Simulation summary

Within DFT (PBEsol), TcRh2 in P-6m2, #187 is found to have a formation energy of -0.12 eV per atom.
RaAg2Tl in C2/m, #12 was studied in r2SCAN meta-GGA, where its formation energy equals -0.21 eV per atom.
Within r2SCAN meta-GGA, Li2Si(CN2)3 in P6_3/mcm, #193 is found to have a formation energy of -0.39 eV per atom.
Within r²SCAN+rVV10, α-cristobalite silica in P4_12_12, #92 is found to have a formation energy of -3.04 eV per atom. When it is measured, the formation enthalpy is -909.5 kJ/mol, or -3.142 eV/atom (α-cristobalite, 298 K).
In2Sn17 in P1, #1 was studied in r2SCAN meta-GGA, where its formation energy equals 0.06 eV per atom.
Within r²SCAN+rVV10, Zr2CoIrBi2 in P-4m2, #115 is found to have a formation energy of -0.59 eV per atom.
Within r2SCAN meta-GGA, Rb7CaLu6F27 in R3, #146 is found to have a formation energy of -3.85 eV per atom.
Within DFT (PBEsol), KAcZr2O6 in Cm, #8 is found to have a formation energy of -3.26 eV per atom.
ThPaN2 in R-3m, #166 was studied in r2SCAN meta-GGA, where its formation energy equals -1.76 eV per atom.
Within r2SCAN meta-GGA, Sr2GeO4 (strontium orthogermanate) in P2_1/c, #14 is found to have a formation energy of -2.75 eV per atom.
InBH4 in F-43m, #216 was studied in r²SCAN+rVV10, where its formation energy equals 0.03 eV per atom.
Cu6GeWS8 in F-43m, #216 was studied in r2SCAN meta-GGA, where its formation energy equals -0.48 eV per atom.
GaSe (gallium selenide) in P3m1, #156 was studied in r²SCAN+D4, where its formation energy equals -0.68 eV per atom. When GaSe (phase not stated) is measured, the formation enthalpy is -35 kcal/mol (298 K, combustion calorimetry).
Within r²SCAN+rVV10, Rb2GeTe2Se in C2/m, #12 is found to have a formation energy of -0.84 eV per atom.
CrAl4 in Im-3m, #229 (no spin) was studied in r2SCAN meta-GGA, where its formation energy equals 0.06 eV per atom. Experimentally, CrAl4 (ε) has a formation enthalpy of -85.9 kJ/mol.
Within r²SCAN+rVV10, ScIn2P3S12 in C2 (no spin) is found to have a formation energy of -0.64 eV per atom.
BaPd2Bi2 in P4/nmm, #129 was studied in DFT (PBEsol), where its formation energy equals -0.66 eV per atom.
Tl2PdBr6 in R-3, #148 was studied in r²SCAN+rVV10, where its formation energy equals -0.65 eV per atom.
CuNi2InS4 in I-42m, #121 was studied in DFT (PBEsol), where its formation energy equals -0.40 eV per atom.
Within r2SCAN meta-GGA, SrIF (strontium fluoroiodide) in Pnma, #62 is found to have a formation energy of -3.10 eV per atom.
Within r2SCAN meta-GGA, LuCoAl5 in P4/mmm, #123 is found to have a formation energy of -0.46 eV per atom.
Within r2SCAN meta-GGA, Hf4N5 in C2/m, #12 is found to have a formation energy of -1.90 eV per atom.
Mg2AuZn3 in P6_3/mmc, #194 was studied in r2SCAN meta-GGA, where its formation energy equals -0.32 eV per atom.
HgIn in R-3m, #166 was studied in r2SCAN meta-GGA, where its formation energy equals -0.02 eV per atom.
LiTlS2 in I4/mcm, #140 was studied in r2SCAN meta-GGA, where its formation energy equals -0.54 eV per atom.
Within r²SCAN+rVV10, LiAg3Br4 in P-43m, #215 is found to have a formation energy of -0.70 eV per atom.
Within r²SCAN+rVV10, Ba2Hg3 in Immm, #71 is found to have a formation energy of -0.53 eV per atom.
Within r²SCAN+rVV10, Zn2ScInS4 in R-3m is found to have a formation energy of -1.20 eV per atom.
YIO4 in Cmcm, #63 was studied in r²SCAN+rVV10, where its formation energy equals -1.93 eV per atom.
ScAlSe3 in R3m, #160 was studied in rev-vdW-DF2, where its formation energy equals -1.29 eV per atom.
Within r2SCAN meta-GGA, Tl2HfCl6 (thallium hafnium chloride) in Fm-3m, #225 is found to have a formation energy of -1.79 eV per atom.
LiAgBr2 in I-42d, #122 was studied in r²SCAN+rVV10, where its formation energy equals -1.04 eV per atom.